First-principles data

triclinic LiHg(BF₄)F₂ (space group #1), wavelength: 532 by crystal optics for second-harmonic generation (r2SCAN's bands, shifted to HSE06's gap) -> birefringence at 532 nm 0.072, short-wavelength limit of phase matching 198 nm